Simulation summary

The (0001) surface of Sc2SiI2 (R-3m) was studied in r2SCAN, where its surface energy equals 0.03 J/m².
Within r²SCAN+rVV10, the (100) surface of TiGeTe6 (C2/m) is found to have a surface energy of 0.17 J/m².